Compound	Space group	Method	Remark	Energy relative to the composition-weighted average of MgMn$_4$Sn and MgAu$_4$Sn in their F-43m forms [meV atom⁻¹]
MgMn3AuSn	R3m	DFT (r2SCAN)	not the ground state; doubtful: the cell and its end members may not have kept one structure	117.5